Q: What does r²SCAN give for a Hg3 Li1(0001) slab (P63/mmc) (d_slab = 12.0 Å) (remark: doubtful: it includes the strain energy of another functional's geometry)?
A: The surface energy is 0.49 J/m².

Q: What does GGA-PBEsol give for the (110) surface of AuCu2Al (Pmmm) (8.8 Å film)?
A: The surface energy is 1.10 J/m².

Task: estimate the GGA-PBEsol result for an Ir1 O4 Ti1(010) slab (P21/c) (d_slab = 4.8 Å).
Answer: surface energy 1.50 J/m²

Q: What does MACE-MPA-0 (machine-learned potential) give for a D019 Ti3Al(0001) slab (d_slab = 9.2 Å)?
A: The surface energy is 1.74 J/m².

Task: estimate the PET-OMat-S (machine-learned potential) result for an Ag1 Au1 Pd1 Sn1(100) slab (Pmn21) (d_slab = 7.0 Å).
Answer: surface energy 0.64 J/m²

Q: What does MACE-MPA-0+D3(BJ) (machine-learned potential) give for a CuPt-ordered In0.5Al0.5P(11-20) slab (R3m) (d_slab = 10.1 Å)?
A: The surface energy is 0.91 J/m².

Task: estimate the GGA-PBE result for a Co1 Mo1 Si1(110) slab (F-43m) (d_slab = 9.8 Å).
Answer: surface energy 1.84 J/m²

Q: What does revPBE give for a pyrite IrO2(001) slab (d_slab = 12.2 Å) (remark: doubtful: it includes the strain energy of another functional's geometry)?
A: The surface energy is 1.47 J/m².

Task: estimate the r²SCAN result for an As1 B2 Sb1(11-20) slab (R3m) (d_slab = 3.5 Å) (remark: doubtful: it includes the strain energy of another functional's geometry).
Answer: surface energy 0.93 J/m²

Q: What does PET-OMat-S (machine-learned potential) give for a Cd1 Sc3(0001) slab (P63/mmc) (d_slab = 15.6 Å)?
A: The surface energy is 1.10 J/m².

Q: What does RPBE give for an ordered Ga0.5Al0.5P0.75As0.25(010) slab (Cm) (d_slab = 7.8 Å) (remark: doubtful: it includes the strain energy of another functional's geometry)?
A: The surface energy is 0.56 J/m².

Task: estimate the PET-MAD-S 1.6 (machine-learned potential) result for a Nb(111) slab (d_slab = 8.5 Å).
Answer: surface energy 2.60 J/m²
When Nb (Im-3m) is measured, the mean surface energy is 2.1 J/m² (high temperature, printed temperature unit doubtful).

Task: estimate the GGA-PBEsol result for a S1 Sn1(010) slab (Pnma) (d_slab = 4.0 Å).
Answer: surface energy 0.34 J/m²

Q: What does EAM (force field) give for an Ag1 Al2 Ti1(110) slab (P4/mmm) (d_slab = 4.1 Å)?
A: The surface energy is 1.10 J/m².

Q: What does GGA-PBE give for a Hf1 Mo1 P2(010) slab (Imm2) (d_slab = 3.4 Å)?
A: The surface energy is 1.89 J/m².

Task: estimate the GGA-PBEsol result for a Ni2 Sc1 Si2(100) slab (I4/mmm) (d_slab = 7.6 Å) (remark: doubtful: it includes the strain energy of another functional's geometry).
Answer: surface energy 2.12 J/m²

Q: What does SevenNet-l3i5 (machine-learned potential) give for the (100) surface of ZrTiSi2 (Pmn21) (3.7 Å film)?
A: The surface energy is 1.94 J/m².

Task: estimate the SevenNet-0+D3(BJ) (machine-learned potential) result for a B1 Ca3 N3(110) slab (P4/mmm) (d_slab = 7.5 Å).
Answer: surface energy 0.77 J/m²

Task: estimate the revPBE result for the (010) surface of LuTaO4 (Pc) (10.1 Å film) (remark: doubtful: it includes the strain energy of another functional's geometry).
Answer: surface energy 0.23 J/m²

Task: estimate the AM05 result for a dhcp Co(0001) slab (d_slab = 9.9 Å) (remark: doubtful: it includes the strain energy of another functional's geometry).
Answer: surface energy 2.82 J/m²
Experimentally, Co (phase not stated) has a mean surface energy of 2.282 J/m² (high temperature, printed temperature unit doubtful).

Task: estimate the GGA-PBEsol result for a N1 Nb1 Ta1(100) slab (P4/nmm) (d_slab = 4.7 Å).
Answer: surface energy 2.73 J/m²

Task: estimate the SCC-DFTB (tight binding) result for an Ag(111) slab (d_slab = 12.0 Å).
Answer: surface energy 1.07 J/m²
Measurements on Ag (Fm-3m) find a mean surface energy of 1.14 J/m² (crystal-vapour).

Task: estimate the GGA-PBEsol result for a D019 Zr3Al(0001) slab (d_slab = 7.5 Å).
Answer: surface energy 1.89 J/m²

Task: estimate the GGA-PBE result for the (100) surface of Hf2CN (C2/m) (4.9 Å film).
Answer: surface energy 3.40 J/m²

Task: estimate the GGA-PBE result for an ordered AlP0.5As0.25Sb0.25(010) slab (Cm) (d_slab = 4.1 Å).
Answer: surface energy 0.53 J/m²

Q: What does GGA-PBEsol give for a Ge1 Se2(110) slab (Pa-3) (d_slab = 4.8 Å)?
A: The surface energy is 0.21 J/m².

Q: What does MACE-MPA-0 (machine-learned potential) give for a Cl1 N1 Zn2(100) slab (Pna21) (d_slab = 9.1 Å)?
A: The surface energy is 0.67 J/m².

Task: estimate the AM05 result for an ε-FeSi(001) slab (P213) (d_slab = 20.0 Å) (remark: doubtful: it includes the strain energy of another functional's geometry).
Answer: surface energy 2.92 J/m²

Q: What does r²SCAN give for the (010) surface of CdSb (Pbca) (12.4 Å film)?
A: The surface energy is 0.39 J/m².

Q: What does RPBE give for a Bi1 I1 Se1(010) slab (Pnma) (d_slab = 4.2 Å) (remark: doubtful: it includes the strain energy of another functional's geometry)?
A: The surface energy is -0.02 J/m².

Q: What does GGA-PBEsol give for a Cd1 Co1 Ir1 Si1(110) slab (P4mm) (d_slab = 8.0 Å)?
A: The surface energy is 1.84 J/m².

Q: What does PET-OMAD-S (machine-learned potential) give for a B1 AlN(001) slab (d_slab = 6.1 Å)?
A: The surface energy is 1.50 J/m².